Calculated properties

Compound  Symmetry  System  Functional  Density of states within about 0.2 eV of the Fermi level [states/eV per atom]  Mean Fermi velocity [10⁵ m/s]  Energy relative to the unstrained cell [meV/atom]  Mean in-plane stress, positive in tension [GPa]
WC-type MoN  P-6m2, No. 187  under biaxial strain of +0.8% in the (0001) plane  rSCAN  0.538  6.351  2.527  5.194